Calculations on the (11$\bar{2}$0) In$_{4}$GaAsSb$_{4}$ surface (space group R3m) (9.0 Å film) with PBEsol yield a surface energy σ of 0.43 J/m².